Simulation summary

[DFT (LDA)] Cd4HgSeTe4 in Cm, no. 8 (remark: doubtful: it includes the strain energy of another functional's geometry): enthalpy of formation = -0.32 eV atom⁻¹